Computed values

BaCaBiSbO6 (R3)
functional: MACE-MPA-0+D3(BJ) (machine-learned potential)
volume: 15.1 Å³ per atom

orthorhombic Ti3MoCN (Imm2)
functional: r2SCAN
volume: 12.8 Å³ per atom

monoclinic HgSn2ZnTe4 (C2/m)
functional: SOGGA
formation energy: -0.20 eV per atom

cubic ErCu4Zn (F-43m)
functional: PET-OMat-S (machine-learned potential)
lowest optical phonon at the zone centre (negative if imaginary): 107.8 cm⁻¹

orthorhombic GaAl4NAs4 (Imm2), at 6 GPa
functional: r2SCAN
lattice constant a: 3.778 Å
lattice constant b: 19.10 Å
lattice constant c: 5.205 Å
density: 4.346 g/cm³
mean distance to the nearest neighbour: 2.202 Å
mean distance from the N site to its 4 nearest neighbours: 2.011 Å

NiSn (P63/mmc), +1.5% uniaxial strain along [0001]
functional: HSE06
computed band gap: 0.00 eV

tetragonal ordered Ba0.75Ca0.25Se (P4/mmm), -1.5% uniaxial strain along [110]
functional: r2SCAN
lattice constant a: 4.582 Å
lattice constant c: 12.97 Å
density: 4.684 g/cm³
mean distance to the nearest neighbour: 3.134 Å
shortest distance from Ba to its first shell of neighbours: 3.153 Å
longest distance from Ba to its first shell of neighbours: 3.424 Å

W2TiMoS8 (Pmm2)
functional: rVV10
bulk modulus: 57 GPa

orthorhombic MgHg3S2Te2 (Amm2), on the lattice of CdHg3S2Te2
functional: PBEsol
lowest optical phonon at the zone centre (negative if imaginary): 15.72 cm⁻¹

tetragonal AgGaSiSe4 (I-4)
functional: LDA
computed band gap: 1.51 eV
experiment: AgGaSiSe4 (orthorhombic): band gap 2.42 eV (100 K)

monoclinic AlIn3SbAs3 (Pm)
functional: PBEsol
volume: 28.2 Å³ per atom

hexagonal CoTe (P6_3/mmc)
functional: r2SCAN
volume: 17.2 Å³ per atom